Compound & Case & Theory & Result \\
\hline
second TS in the In-As bond-breaking reaction of the InAs model cluster In(OH)2(H2O)-AsH2 with OH⁻(aq) & 1 further explicit water, etchant at 1 mol/L, hydrolysis; at this point: H transfer & ωB97M-V/SMD//B3LYP-D4 & Wiberg index of the scissile In–As bond to the leaving group 0.03; IAO partial charge of the central In 1.56 e; q_IAO(leaving As) -0.38 e \\
second TS of hydrolytic In–As bond scission by H2O in aqueous In(OH)2(H2O)-AsH2 (a molecular model of InAs) & 2 further explicit waters, in pure water, hydrolysis; at this point: In-As breaks & ωB97M-V/SMD//B3LYP-D4 & Wiberg index of the scissile In–As bond to the leaving group 0.16; IAO partial charge of the central In 1.53 e; q_IAO(leaving As) 0.17 e \\
second saddle point along the reaction path for In–As bond rupture by HF in water-solvated In(OH)2(H2O)-AsH2 (cluster model for InAs) & 6 further explicit waters, etchant at 1 mol/L, a path on which the metal first binds the new group; at this point: In-F forms & ωB97M-V/SMD//B3LYP-D4 & Wiberg index of the scissile In–As bond to the leaving group 0.62; IAO partial charge of the central In 1.43 e; q_IAO(leaving As) 0.35 e; Wiberg bond order of the In–F bond being formed 0.07 \\